Computed values

At the PBEsol on r²SCAN+rVV10 geometries level, (La, Na) co-doped SrTiO3 perovskite (1 La and 1 Na on Sr sites per 4 f.u.) (zero-stress geometry in P1, lowest-energy atomic arrangement found, axes chosen so that apc ≤ bpc ≤ cpc) (remark: not checked against measurements; its symmetry isn't settled) shows a site-averaged aa component of the La Born effective charge tensor of 4.20 e, an average Born effective charge of La along the b axis of 4.07 e, a mean La Born charge Z* parallel to the c axis of 4.18 e, a site-averaged aa component of the Ti Born effective charge tensor of 7.14 e, an average Born effective charge of Ti along the b axis of 7.12 e and a mean Ti Born charge Z* parallel to the c axis of 6.99 e.
At the PBEsol on r²SCAN+rVV10 geometries level, the perovskite phase of LaScO3 (P21/m film in (001) orientation, strained +2% along both in-plane directions, a ≤ b in the pseudocubic basis) (remark: not checked against measurements) shows a site-averaged aa component of the La Born effective charge tensor of 3.94 e, an average Born effective charge of La along the b axis of 4.32 e, a mean La Born charge Z* parallel to the c axis of 4.27 e, a site-averaged aa component of the Sc Born effective charge tensor of 4.00 e, an average Born effective charge of Sc along the b axis of 3.99 e and a mean Sc Born charge Z* parallel to the c axis of 4.17 e.
At the PBEsol on r²SCAN+rVV10 geometries level, La/Mo co-substituted rutile TiO2 (2 La and 1 Mo per 8 f.u., each replacing one Ti) (most stable configuration found, cell and ions fully relaxed, P1 symmetry, ideal rutile axes (a ≤ b)) (remark: not checked against measurements; the rutile cell is partly reconstructed) shows a site-averaged aa component of the La Born effective charge tensor of 4.50 e, an average Born effective charge of La along the b axis of 4.46 e, a mean La Born charge Z* parallel to the c axis of 5.08 e, a site-averaged aa component of the Ti Born effective charge tensor of 4.87 e, an average Born effective charge of Ti along the b axis of 4.69 e and a mean Ti Born charge Z* parallel to the c axis of 4.91 e.
According to PBEsol on r²SCAN+rVV10 geometries, perovskite LaAlO3 ((001) film at +1% biaxial strain, space group Imma, pseudocubic axes a ≤ b) (remark: not checked against measurements) has a site-averaged aa component of the La Born effective charge tensor of 4.48 e, an average Born effective charge of La along the b axis of 4.48 e, a mean La Born charge Z* parallel to the c axis of 4.34 e, a site-averaged aa component of the Al Born effective charge tensor of 2.93 e, an average Born effective charge of Al along the b axis of 2.93 e and a mean Al Born charge Z* parallel to the c axis of 2.92 e.